DFT results

At the LDA level, LaPdSi in P63/mmc shows a calculated E_g of 0.00 eV.

At the N12 level, Ba3LaO4 in I4/mmm shows a calculated E_g of 0.00 eV.

According to HSE06, the (101) surface of AgPd3Ti2 in P4/mmm (11.0 Å thick film) has a calculated E_g of 0.00 eV.

At the HSE06 level, the (001) surface of GaTeY2 in Cmcm (8.2 Å thick film) shows a calculated E_g of 0.00 eV.